Computed values

Na₃Ca₃AlSb₄ (space group P6₃mc, #186); r²SCAN+rVV10; energy of the nonpolar reference structure relative to the polar phase 56.5 meV/atom
Sr₂YAlTe₅ (space group Cmc2₁, #36); r²SCAN+rVV10; energy of the nonpolar reference structure relative to the polar phase 154 meV/atom
ordered Hg₀.₂₅Zn₀.₇₅Te (space group Pmn2₁, #31); r²SCAN+rVV10; energy of the nonpolar reference structure relative to the polar phase 211 meV/atom
GeAsP (space group P2₁, #4); r²SCAN+rVV10; energy of the nonpolar reference structure relative to the polar phase 355 meV/atom